Compound	Space group	Case	Theory	Remark	Anisotropic component (A∥ − A_iso)/2 of the ⁹¹Zr hyperfine tensor [MHz]
monoclinic ZrO2	P21/c	F on O's site next to interstitial F, charge -1, spin 1/2, on the O site with 3 Zr at a mean 2.09 Å, about C1 symmetry, nucleus: Zr with 6 O at 2.13 to 2.30 Å and 2 F at 2.31 to 2.52 Å, with the most spin	DD-PBE0 on HSE06 geometries	hardly checked against measurements for such a metal; the orbital term is left out, and may be large; the isotropic part lacks core polarization	-15.0